Simulation summary

| Formula | Symmetry | Theory | Bulk modulus B_0 [GPa] |
|---|---|---|---|
| Sc2PtGa3 | P3m1 | r²SCAN | 98 |